First-principles data

When the (110) surface plane of chalcopyrite CuAlTe2 (8.5 Å film) is calculated with HSE06 hybrid DFT, the ionization potential is 5.62 eV.
When the (100) surface plane of K2Na3Cl5 (potassium sodium chloride) (I4/mmm) (6.3 Å film) is calculated with DFT (PBEsol), the ionization potential is 5.84 eV.
We ran DFT (PBE) on the (100) surface plane of GaScO3 (gallium scandium oxide) (C2/m) (19.0 Å film) and found that its ionization potential is 6.46 eV.
We ran r2SCAN meta-GGA on the (001) surface plane of HfTiO4 (hafnium titanium oxide) (C2/m) (13.1 Å film) and found that its ionization potential is 7.00 eV.
We ran DFT-LDA on the (100) surface plane of SnSiGe2 (C2/m) (13.7 Å film, hydrogen-capped) and found that its ionization potential is 4.39 eV.
Experimentally, AlN (P63mc) has an ionisation energy of 9.5 eV (air-exposed epitaxial film, unchanged after sputter and anneal, synchrotron ARUPS). When the (11-20) surface plane of wurtzite AlN (9.4 Å film) is calculated with HSE06@PBE, the ionization potential is 6.76 eV.
When an ultrathin sheet of InGaSSe (P-3m1) (3 layers) is calculated with PBE+D3(BJ), the ionization potential is 5.72 eV.
We ran DFT-LDA on an ultrathin sheet of ZrNCl (R-3m) (1 layer) and found that its ionization potential is 6.92 eV.